short-circuited Co(0001)/wurtzite AlN(0001)/Co(0001) capacitor, 8 cation planes thick, hcp Co strained to fit the film, abrupt single-domain model by PBEsol on r²SCAN+rVV10 geometries (remark: the same calculation in HSE06 missed its lab check; an electrode reconstructed) → n-type SBH (polarization away from the interface) 2.44 eV, conduction-band offset from the electrode Fermi level (P toward the interface) 2.53 eV, hole Schottky barrier height with polarization pointing away from the interface 1.78 eV, Φ_p (P pointing toward the interface) 1.69 eV
short-circuited HfN(111)/Pca2_1-ZrO2(001)/HfN(111) heterostructure with each electrode terminated by its Hf plane, 8 cation planes thick, rock-salt HfN strained to fit the film, abrupt single-domain model, polarization counted from cubic fluorite by HSE06 band edges on the r²SCAN+rVV10 line-up (remark: this method missed its lab check; a band edge is near the Fermi level in r2SCAN+rVV10, so carriers may spill into the film) → n-type SBH (polarization away from the interface) 1.32 eV, conduction-band offset from the electrode Fermi level (P toward the interface) 0.58 eV, hole Schottky barrier height with polarization pointing away from the interface 4.24 eV, Φ_p (P pointing toward the interface) 4.98 eV
FE KNbO3 (tetragonal, P4mm, (001) orientation) contacted on both sides by TiN(001) electrodes shorted together, 17 cation planes thick, ending in KO, rock-salt TiN strained to fit the film, abrupt single-domain model, polarity named as it started by r²SCAN+rVV10 (remark: the same calculation in HSE06 missed its lab check; the electrode is strained by up to 6.0%; the film lost most of its polarization as it relaxed; carriers spilled into the film in r2SCAN+rVV10, so barriers and fields reflect a pinned band edge, not the interface; rough, as the potential in the film isn't linear) → n-type SBH (polarization away from the interface) -0.49 eV, conduction-band offset from the electrode Fermi level (P toward the interface) -0.47 eV, hole Schottky barrier height with polarization pointing away from the interface 2.43 eV, Φ_p (P pointing toward the interface) 2.41 eV
MFM capacitor at 0 V (ferroelectric: tetragonal P4mm BaTiO3 (001), both electrodes: Au (001)), 17 cation planes thick, ending in BaO, fcc Au strained to fit the film, abrupt single-domain model by HSE06 band edges on the r²SCAN+rVV10 line-up (remark: this method missed its lab check) → n-type SBH (polarization away from the interface) 1.79 eV, conduction-band offset from the electrode Fermi level (P toward the interface) 1.30 eV, hole Schottky barrier height with polarization pointing away from the interface 1.53 eV, Φ_p (P pointing toward the interface) 2.02 eV
a shorted capacitor of polar (Pca21) ZrO2 (001) between Nb(110) electrodes, 8 cation planes thick, bcc Nb strained to fit the film, abrupt single-domain model, polarization counted from cubic fluorite by PBEsol with a finer k-mesh on r²SCAN+rVV10 geometries (remark: the same calculation in HSE06 missed its lab check) → n-type SBH (polarization away from the interface) 0.82 eV, conduction-band offset from the electrode Fermi level (P toward the interface) 0.57 eV, hole Schottky barrier height with polarization pointing away from the interface 3.05 eV, Φ_p (P pointing toward the interface) 3.29 eV
a shorted capacitor of wurtzite Al0.67Sc0.33N (0001) on Pt(111) and under Al(111), 8 cation planes thick, ordered alloy with zigzag chains of the rarer cation, fcc Pt and fcc Al strained to fit the film, abrupt single-domain model, polarized toward the top interface by HSE06 band edges on the r²SCAN+rVV10 line-up (remark: this method missed its lab check) → n-type SBH (polarization away from the interface) 2.07 eV, conduction-band offset from the electrode Fermi level (P toward the interface) 1.36 eV, hole Schottky barrier height with polarization pointing away from the interface 1.95 eV, Φ_p (P pointing toward the interface) 2.66 eV
MFM capacitor at 0 V (ferroelectric: tetragonal P4mm PbTiO3 (001), both electrodes: Al (001)), 17 cation planes thick, ending in PbO, fcc Al strained to fit the film, abrupt single-domain model by TASK on r²SCAN+rVV10 geometries (remark: the same calculation in HSE06 missed its lab check; sensitive to the k-mesh; a band edge is near the Fermi level in r2SCAN+rVV10, so carriers may spill into the film) → n-type SBH (polarization away from the interface) 0.70 eV, conduction-band offset from the electrode Fermi level (P toward the interface) 0.21 eV, hole Schottky barrier height with polarization pointing away from the interface 1.85 eV, Φ_p (P pointing toward the interface) 2.33 eV
a shorted capacitor of tetragonal (P4mm) PbTiO3 (001) between VO2-ended SrVO3(001) electrodes, 17 cation planes thick, ending in PbO, cubic perovskite SrVO3 strained to fit the film, abrupt single-domain model by LDA on r²SCAN+rVV10 geometries (remark: the same calculation in HSE06 missed its lab check; carriers spilled into the film in r2SCAN+rVV10, so barriers and fields reflect a pinned band edge, not the interface) → n-type SBH (polarization away from the interface) 0.53 eV, conduction-band offset from the electrode Fermi level (P toward the interface) -0.40 eV, hole Schottky barrier height with polarization pointing away from the interface 1.06 eV, Φ_p (P pointing toward the interface) 1.99 eV
short-circuited W(110)/Pca2_1-ZrO2(001)/W(110) heterostructure, 6 cation planes thick, bcc W strained to fit the film, abrupt single-domain model, polarization counted from cubic fluorite by RPBE on r²SCAN+rVV10 geometries (remark: the same calculation in HSE06 missed its lab check; the film is so thin that its interfaces distort its middle) → n-type SBH (polarization away from the interface) 1.38 eV, conduction-band offset from the electrode Fermi level (P toward the interface) 1.53 eV, hole Schottky barrier height with polarization pointing away from the interface 2.61 eV, Φ_p (P pointing toward the interface) 2.46 eV
slab of hexagonal wurtzite Al0.67Sc0.33N(0001) in contact on both sides with the B-terminated surface of short-circuited TiB2(0001) electrodes, 8 cation planes thick, ordered alloy with zigzag chains of the rarer cation, AlB2-type TiB2 strained to fit the film, abrupt single-domain model by self-consistent HSE06 on r²SCAN+rVV10 geometries (remark: the same calculation in HSE06 missed its lab check; the electrode is strained by up to 6.8%; an electrode reconstructed; a hybrid is unreliable in the metal) → n-type SBH (polarization away from the interface) 1.65 eV, conduction-band offset from the electrode Fermi level (P toward the interface) 3.28 eV, hole Schottky barrier height with polarization pointing away from the interface 2.77 eV, Φ_p (P pointing toward the interface) 1.14 eV
(0001)-oriented wurtzite Al0.86Sc0.14N between shorted (111)-oriented platinum electrodes, 8 cation planes thick, ordered alloy with zigzag chains of the rarer cation, fcc Pt strained to fit the film, abrupt single-domain model by PBEsol on r²SCAN+rVV10 geometries (remark: the same calculation in HSE06 missed its lab check) → n-type SBH (polarization away from the interface) 2.10 eV, conduction-band offset from the electrode Fermi level (P toward the interface) 2.31 eV, hole Schottky barrier height with polarization pointing away from the interface 1.33 eV, Φ_p (P pointing toward the interface) 1.12 eV
short-circuited Ru(0001)/Pca2_1-Hf0.5Zr0.5O2(111)/Ru(0001) heterostructure, 6 cation planes thick, ordered alloy, hcp Ru strained to fit the film, abrupt single-domain model, polarization counted from cubic fluorite, with 1/2 O removed and 1/2 N added for each outermost cation at its top interface, polarized away from the top interface by LDA on r²SCAN+rVV10 geometries (remark: the same calculation in HSE06 missed its lab check) → n-type SBH (polarization away from the interface) 1.39 eV, conduction-band offset from the electrode Fermi level (P toward the interface) 1.70 eV, hole Schottky barrier height with polarization pointing away from the interface 2.58 eV, Φ_p (P pointing toward the interface) 2.27 eV
tetragonal BaTiO3(001) film (space group P4mm) between two short-circuited RuO2-terminated SrRuO3(001) electrodes, 25 cation planes thick, ending in BaO, cubic perovskite SrRuO3 strained to fit the film, abrupt single-domain model by HSE06 band edges on the r²SCAN+rVV10 line-up (remark: this method missed its lab check; sensitive to spin; a band edge is near the Fermi level in r2SCAN+rVV10, so carriers may spill into the film) → n-type SBH (polarization away from the interface) 1.53 eV, conduction-band offset from the electrode Fermi level (P toward the interface) 0.62 eV, hole Schottky barrier height with polarization pointing away from the interface 1.79 eV, Φ_p (P pointing toward the interface) 2.70 eV
slab of hexagonal wurtzite Al0.67Sc0.33N(0001) in contact on both sides with the B-terminated surface of short-circuited ZrB2(0001) electrodes, 8 cation planes thick, ordered alloy with zigzag chains of the rarer cation, AlB2-type ZrB2 strained to fit the film, abrupt single-domain model by RPBE on r²SCAN+rVV10 geometries (remark: the same calculation in HSE06 missed its lab check) → n-type SBH (polarization away from the interface) 1.10 eV, conduction-band offset from the electrode Fermi level (P toward the interface) 2.14 eV, hole Schottky barrier height with polarization pointing away from the interface 2.07 eV, Φ_p (P pointing toward the interface) 1.03 eV
(0001)-oriented wurtzite AlN between shorted (110)-oriented chromium electrodes, 8 cation planes thick, bcc Cr strained to fit the film, abrupt single-domain model by RPBE on r²SCAN+rVV10 geometries (remark: the same calculation in HSE06 missed its lab check) → n-type SBH (polarization away from the interface) 1.79 eV, conduction-band offset from the electrode Fermi level (P toward the interface) 2.56 eV, hole Schottky barrier height with polarization pointing away from the interface 2.57 eV, Φ_p (P pointing toward the interface) 1.80 eV
tetragonal PbTiO3(001) film (space group P4mm) between two short-circuited SrO-terminated SrRuO3(001) electrodes, 17 cation planes thick, ending in TiO2, cubic perovskite SrRuO3 strained to fit the film, abrupt single-domain model, with Hf in place of all the outermost cations at its top interface, polarized toward the top interface by RPBE on r²SCAN+rVV10 geometries (remark: the same calculation in HSE06 missed its lab check; sensitive to spin; a band edge is near the Fermi level in r2SCAN+rVV10, so carriers may spill into the film) → n-type SBH (polarization away from the interface) 1.38 eV, conduction-band offset from the electrode Fermi level (P toward the interface) -0.01 eV, hole Schottky barrier height with polarization pointing away from the interface 0.32 eV, Φ_p (P pointing toward the interface) 1.70 eV
(0001)-oriented wurtzite Al0.67Sc0.33N between shorted (111)-oriented gold electrodes, 8 cation planes thick, ordered alloy with zigzag chains of the rarer cation, fcc Au strained to fit the film, abrupt single-domain model by HSE06 band edges on the r²SCAN+rVV10 line-up (remark: this method missed its lab check; an electrode reconstructed) → n-type SBH (polarization away from the interface) 2.48 eV, conduction-band offset from the electrode Fermi level (P toward the interface) 1.76 eV, hole Schottky barrier height with polarization pointing away from the interface 1.50 eV, Φ_p (P pointing toward the interface) 2.23 eV
shorted capacitor of wurtzite Al0.67Sc0.33N (0001) on Pt(111) and under Ti-ended TiN(111), 8 cation planes thick, ordered alloy with zigzag chains of the rarer cation, fcc Pt and rock-salt TiN strained to fit the film, abrupt single-domain model, polarized away from the top interface by TASK on r²SCAN+rVV10 geometries (remark: the same calculation in HSE06 missed its lab check; the top electrode is strained by up to 5.6%) → n-type SBH (polarization away from the interface) 0.95 eV, conduction-band offset from the electrode Fermi level (P toward the interface) 2.74 eV, hole Schottky barrier height with polarization pointing away from the interface 3.11 eV, Φ_p (P pointing toward the interface) 1.33 eV
a shorted capacitor of polar (Pca21) Hf0.5Zr0.5O2 (001) between Ti-ended TiN(111) electrodes, 8 cation planes thick, ordered alloy, at +2% biaxial strain, rock-salt TiN strained to fit the film, abrupt single-domain model, polarization counted from cubic fluorite by PBEsol on r²SCAN+rVV10 geometries (remark: the same calculation in HSE06 missed its lab check; a band edge is near the Fermi level in r2SCAN+rVV10, so carriers may spill into the film) → n-type SBH (polarization away from the interface) 0.64 eV, conduction-band offset from the electrode Fermi level (P toward the interface) 0.26 eV, hole Schottky barrier height with polarization pointing away from the interface 3.40 eV, Φ_p (P pointing toward the interface) 3.78 eV
slab of hexagonal wurtzite GaN(0001) in contact on both sides with the Zr-terminated surface of short-circuited ZrB2(0001) electrodes, 8 cation planes thick, AlB2-type ZrB2 strained to fit the film, abrupt single-domain model by LDA on r²SCAN+rVV10 geometries (remark: the same calculation in HSE06 missed its lab check; carriers spilled into the film in r2SCAN+rVV10, so barriers and fields reflect a pinned band edge, not the interface; in GaN, electron barriers came out too high and hole barriers too low) → n-type SBH (polarization away from the interface) -0.99 eV, conduction-band offset from the electrode Fermi level (P toward the interface) 0.41 eV, hole Schottky barrier height with polarization pointing away from the interface 2.92 eV, Φ_p (P pointing toward the interface) 1.52 eV
a shorted capacitor of wurtzite AlN (0001) between B-ended ZrB2(0001) electrodes, 8 cation planes thick, AlB2-type ZrB2 strained to fit the film, abrupt single-domain model by PBEsol in Quantum ESPRESSO on r²SCAN+rVV10 geometries (remark: the same calculation in HSE06 missed its lab check) → n-type SBH (polarization away from the interface) 1.66 eV, conduction-band offset from the electrode Fermi level (P toward the interface) 3.00 eV, hole Schottky barrier height with polarization pointing away from the interface 2.59 eV, Φ_p (P pointing toward the interface) 1.25 eV
short-circuited Rh(111)/ZrO2(111)/Rh(111) capacitor with the film in the ferroelectric Pca2_1 phase, 6 cation planes thick, fcc Rh strained to fit the film, abrupt single-domain model, polarization counted from cubic fluorite by HSE06 band edges on the r²SCAN+rVV10 line-up (remark: this method missed its lab check) → n-type SBH (polarization away from the interface) 2.30 eV, conduction-band offset from the electrode Fermi level (P toward the interface) 2.42 eV, hole Schottky barrier height with polarization pointing away from the interface 3.22 eV, Φ_p (P pointing toward the interface) 3.10 eV
short-circuited MoN(0001)/Pca2_1-Hf0.5Zr0.5O2(001)/MoN(0001) heterostructure with each electrode terminated by its Mo plane, 8 cation planes thick, ordered alloy, NiAs-type MoN strained to fit the film, abrupt single-domain model, polarization counted from cubic fluorite by TASK on r²SCAN+rVV10 geometries (remark: the same calculation in HSE06 missed its lab check; the electrode is strained by up to 8.1%) → n-type SBH (polarization away from the interface) 1.66 eV, conduction-band offset from the electrode Fermi level (P toward the interface) 2.47 eV, hole Schottky barrier height with polarization pointing away from the interface 3.69 eV, Φ_p (P pointing toward the interface) 2.88 eV
a shorted capacitor of tetragonal (P4mm) KNbO3 (001) between Au(001) electrodes, 17 cation planes thick, ending in NbO2, fcc Au strained to fit the film, abrupt single-domain model by PBEsol with a finer k-mesh on r²SCAN+rVV10 geometries (remark: the same calculation in HSE06 missed its lab check; sensitive to the k-mesh; carriers spilled into the film in r2SCAN+rVV10, so barriers and fields reflect a pinned band edge, not the interface) → n-type SBH (polarization away from the interface) -0.20 eV, conduction-band offset from the electrode Fermi level (P toward the interface) -0.32 eV, hole Schottky barrier height with polarization pointing away from the interface 1.74 eV, Φ_p (P pointing toward the interface) 1.86 eV
(0001)-oriented wurtzite AlN between shorted (110)-oriented tungsten electrodes, 10 cation planes thick, bcc W strained to fit the film, abrupt single-domain model by PBEsol with a finer k-mesh on r²SCAN+rVV10 geometries (remark: the same calculation in HSE06 missed its lab check) → n-type SBH (polarization away from the interface) 1.72 eV, conduction-band offset from the electrode Fermi level (P toward the interface) 2.47 eV, hole Schottky barrier height with polarization pointing away from the interface 2.52 eV, Φ_p (P pointing toward the interface) 1.77 eV
(0001)-oriented wurtzite Al0.75Sc0.25N between shorted (111)-oriented chromium electrodes, 8 cation planes thick, ordered alloy with zigzag chains of the rarer cation, bcc Cr strained to fit the film, abrupt single-domain model by LDA on r²SCAN+rVV10 geometries (remark: the same calculation in HSE06 missed its lab check; the electrode is strained by up to 7.1%; an electrode reconstructed; sensitive to spin) → n-type SBH (polarization away from the interface) 1.33 eV, conduction-band offset from the electrode Fermi level (P toward the interface) 1.37 eV, hole Schottky barrier height with polarization pointing away from the interface 2.11 eV, Φ_p (P pointing toward the interface) 2.08 eV
short-circuited TiN(111)/Pca2_1-HfO2(001)/TiN(111) heterostructure with each electrode terminated by its Ti plane, 6 cation planes thick, rock-salt TiN strained to fit the film, abrupt single-domain model, polarization counted from cubic fluorite by RPBE on r²SCAN+rVV10 geometries (remark: the same calculation in HSE06 missed its lab check; the film is so thin that its interfaces distort its middle) → n-type SBH (polarization away from the interface) 1.04 eV, conduction-band offset from the electrode Fermi level (P toward the interface) 1.13 eV, hole Schottky barrier height with polarization pointing away from the interface 3.51 eV, Φ_p (P pointing toward the interface) 3.42 eV
short-circuited W(110)/Hf0.5Zr0.5O2(001)/W(110) capacitor with a monoclinic (P21/c) film, 8 cation planes thick, ordered alloy, clamped to the polar phase's lattice, twofold axis a along the polar phase's long axis, bcc W strained to fit the film, abrupt single-domain model by PBEsol on r²SCAN+rVV10 geometries (remark: the same calculation in HSE06 missed its lab check) → Φ_Bn averaged over both interfaces 0.82 eV, hole barrier height averaged over both interfaces 2.95 eV
short-circuited Nb(110)/Pca2_1-HfO2(001)/Nb(110) heterostructure, 8 cation planes thick, bcc Nb strained to fit the film, abrupt single-domain model, polarization counted from cubic fluorite by LDA on r²SCAN+rVV10 geometries (remark: the same calculation in HSE06 missed its lab check) → n-type SBH (polarization away from the interface) 1.21 eV, conduction-band offset from the electrode Fermi level (P toward the interface) 1.45 eV, hole Schottky barrier height with polarization pointing away from the interface 3.12 eV, Φ_p (P pointing toward the interface) 2.88 eV
MFM capacitor at 0 V (ferroelectric: tetragonal P4mm BaTiO3 (001), both electrodes: Cr (001)), 17 cation planes thick, ending in TiO2, bcc Cr strained to fit the film, abrupt single-domain model by r²SCAN+rVV10 (remark: the same calculation in HSE06 missed its lab check; sensitive to spin; carriers spilled into the film in r2SCAN+rVV10, so barriers and fields reflect a pinned band edge, not the interface) → n-type SBH (polarization away from the interface) 0.55 eV, conduction-band offset from the electrode Fermi level (P toward the interface) -0.09 eV, hole Schottky barrier height with polarization pointing away from the interface 1.66 eV, Φ_p (P pointing toward the interface) 2.30 eV
short-circuited TaN(111)/Pca2_1-Hf0.5Zr0.5O2(001)/TaN(111) heterostructure with each electrode terminated by its Ta plane, 6 cation planes thick, ordered alloy, rock-salt TaN strained to fit the film, abrupt single-domain model, polarization counted from cubic fluorite by TASK on r²SCAN+rVV10 geometries (remark: the same calculation in HSE06 missed its lab check; the film is so thin that its interfaces distort its middle; an electrode reconstructed) → n-type SBH (polarization away from the interface) 1.32 eV, conduction-band offset from the electrode Fermi level (P toward the interface) 2.00 eV, hole Schottky barrier height with polarization pointing away from the interface 4.08 eV, Φ_p (P pointing toward the interface) 3.40 eV
short-circuited CoSi2(001)/ZrO2(001)/CoSi2(001) capacitor with a ferroelectric Pca2_1 film and Si-terminated electrodes, 8 cation planes thick, fluorite-type CoSi2 strained to fit the film, abrupt single-domain model, polarization counted from cubic fluorite by HSE06 band edges on the r²SCAN+rVV10 line-up (remark: this method missed its lab check) → n-type SBH (polarization away from the interface) 1.80 eV, conduction-band offset from the electrode Fermi level (P toward the interface) 1.77 eV, hole Schottky barrier height with polarization pointing away from the interface 3.72 eV, Φ_p (P pointing toward the interface) 3.75 eV